DFT results

Within r²SCAN, LaPt₃Sb (I4mm) (remark: metallic, and in good metals electrons carry most of the heat) is found to have a Pugh ratio (K/G) of 3.53, a longitudinal sound velocity of 3.73 km/s, a S-wave velocity VS of 1.69 km/s, an average sound velocity of 1.91 km/s, a Debye temp. of 206 K and a minimum phonon thermal conductivity of 0.52 W/m·K.
Within r2SCAN+U, Ni₅O₄(AsO₄)₂ (C2) is found to have an electron effective mass for density of states calculations of 3.2 m_e, an effective conduction band density of states (300 K) of 1.4e+20 cm⁻³, an energy separation to the next conduction band of the same spin of 0.25 eV, a ΔE from CBM to opposite-spin CBM of 0.58 eV, a hole effective mass mp* of 8.4 m_e and an effective hole mass for density of states calculations of 6.1 m_e.
Sr₂Pt₆BAs (I4mm) was studied in r²SCAN, where its Pt–B nearest-neighbor distance equals 2.07 angstrom, its Pt–As nearest-neighbor distance equals 2.33 angstrom and its Sr–Pt nearest-neighbor distance equals 2.98 angstrom.
Within r²SCAN, MoNi3Pt (P-1) is found to have a net spin moment of 0.22 μB/atom.
Within r²SCAN, FeIr₅ (P2/m) is found to have a Fe 3d orbital occupancy per atom of 6.5, an EF-referenced center of mass of the occupied Fe 3d partial DOS of -3.56 eV, an Ir 5d orbital occupancy per atom of 7.9 and an EF-referenced center of mass of the occupied Ir 5d partial DOS of -3.78 eV.
SrZn₂GaAl (I4mm) was studied in r²SCAN, where its formation enthalpy equals -0.34 eV atom⁻¹.
Within r2SCAN+rVV10 shifted to the HSE06 gap, C₁₉H₁₈OS (P-1) is found to have a refractive index for 589 nm light polarised at an angle of 45° to the b-axis of 1.62, an index of refraction at 589 nm for light polarized 41° from the c-axis of 2.01 and an index of refraction at 43° to the a-axis for a wavelength of 589 nm of 2.32.
Within r2SCAN+rVV10, C₃₀H₃₀CoF₆N₆O₂ (P-1) is found to have an average volume of nitrogen atoms by Bader partitioning of 12.5 Å³, an average volume of hydrogen atoms by Bader partitioning of 6.5 Å³, an average volume of cobalt atoms by Bader partitioning of 9.2 Å³, an average volume of carbon atoms by Bader partitioning of 9.5 Å³, an average volume of oxygen atoms by Bader partitioning of 14.0 Å³ and an average volume of fluorine atoms by Bader partitioning of 15.4 Å³.
Within r²SCAN, Mg₂TiZn₃ (P4/mmm) is found to have a wavelength of the dip in reflectivity of 470 nm and a reflectance at the dip minimum of 56 %.
LiBaYTe₃ (Cmcm) was studied in r2SCAN+rVV10, where its energy separation between the two highest valence bands equals 0.01 eV.
Rb₂Ag₂PuSe₄ (C2/m) was studied in r2SCAN+rVV10 shifted to the HSE06 gap, where its nb(589 nm) equals 2.40, its index of refraction at 8° to the a-axis for a wavelength of 589 nm equals 2.42 and its index of refraction at 589 nm almost perpendicular to the ab-plane equals 2.53.
Hf₂NiRu (P4/mmm) was studied in r²SCAN, where its perceptual lightness L* equals 74, its a* (CIELAB colour) equals -1, its yellowness (b*) equals 4 and its chroma C* equals 4.